- purple plague (AuAl2) (Fm-3m), +1.6% uniaxial strain along [001]: DFT (PBE) ρ 7.476 g/cc, mean nearest-neighbour (NN) spacing 2.626 Å, minimum first-shell distance around Al 2.626 Å, longest Al–X distance (X = first-shell neighbor) 2.626 Å, mean transverse normal strain -0.640 %; vs measured: unstrained AuAl2 (fcc, Fm-3m): density 7.71 g/cm³ (X-ray density from lattice constant)
- Ga1 N6 Sc2 Y3 (P3m1): DFT (PBEsol) ρ 5.684 g/cc, mean nearest-neighbour (NN) spacing 2.300 Å, unit-cell parameter a 3.293 Å, lattice parameter c 15.87 Å, mean Ga-site bond distance (CN = 6) 2.226 Å
- CsCuI3 (P63/mmc): DFT (PBE) ρ 4.950 g/cc, mean nearest-neighbour (NN) spacing 3.065 Å, unit-cell parameter a 7.999 Å, lattice parameter c 6.988 Å, mean Cu-site bond distance (CN = 6) 2.831 Å
- Mg1 Pb1 Se2 (P-6m2): PBE+D3(BJ) ρ 4.949 g/cc, mean nearest-neighbour (NN) spacing 2.649 Å, unit-cell parameter a 4.243 Å, lattice parameter c 16.76 Å, mean Mg-site bond distance (CN = 3) 2.487 Å
- C2 Ta1 Zr1 (R-3m): DFT (PBEsol) ρ 10.45 g/cc, mean nearest-neighbour (NN) spacing 2.254 Å, unit-cell parameter a 3.211 Å, lattice parameter c 15.81 Å, mean Zr-site bond distance (CN = 6) 2.317 Å
- Hf1 S4 Sn1 (Cmmm): DFT (PBE) ρ 5.025 g/cc, mean nearest-neighbour (NN) spacing 2.525 Å, unit-cell parameter a 8.564 Å, b 8.715 Å, lattice parameter c 3.767 Å, mean S-site bond distance (CN = 3) 2.563 Å
- LaInScAlO6 (I-4): DFT (PBEsol) ρ 6.148 g/cc, mean nearest-neighbour (NN) spacing 1.999 Å, unit-cell parameter a 5.440 Å, lattice parameter c 7.697 Å, mean In-site bond distance (CN = 8) 2.469 Å
- Co1 P6 Te2 (P-62m): DFT-LDA ρ 4.888 g/cc, mean nearest-neighbour (NN) spacing 2.459 Å, unit-cell parameter a 8.007 Å, lattice parameter c 3.059 Å, first-shell ⟨d⟩ at the P site 2.304 Å
- Br3 Nb1 O1 (C2/m): r²SCAN+D3(BJ) ρ 4.689 g/cc, mean nearest-neighbour (NN) spacing 2.344 Å, unit-cell parameter a 16.28 Å, b 3.707 Å, lattice parameter c 9.335 Å, angle between the a and c axes of the conventional cell 118.7 degrees
- Sr2HfZrO6 (P4/mmm): DFT (PBE) ρ 6.253 g/cc, mean nearest-neighbour (NN) spacing 2.245 Å, unit-cell parameter a 4.156 Å, lattice parameter c 8.315 Å, mean Sr-site bond distance (CN = 12) 2.939 Å
- ordered AlAs0.5Sb0.5 (R3m): DFT (PBE) ρ 3.890 g/cc, mean nearest-neighbour (NN) spacing 2.541 Å, unit-cell parameter a 4.227 Å, lattice parameter c 20.75 Å, mean Al-site bond distance (CN = 4) 2.592 Å
- Mo7 Rh3 (P3m1): DFT (PBEsol) ρ 10.92 g/cc, mean nearest-neighbour (NN) spacing 2.686 Å, unit-cell parameter a 2.737 Å, lattice parameter c 22.98 Å, mean Mo-site bond distance (CN = 12) 2.783 Å